We ran DFT-PBEsol on a Si$_\text{In}$ center in InGa$_5$P$_6$ (#146) (sublattice concentration 1/4) and found that its computed gap between filled and empty levels is 0.000 eV.